## monoclinic SbCl5 (antimony pentachloride) (P2_1/c, no. 14)
GW (G0W0 from PBE) results
calculated lowest direct band-gap energy E_dir: 3.817 eV

## tetragonal platinum(II) sulfide, +0.75% biaxial strain in the (001) plane
GW (G0W0 from PBE) results
calculated lowest direct band-gap energy E_dir: 1.266 eV
measured: unstrained PtS (P42/mmc): optical gap 0.8 eV (300 K, direct)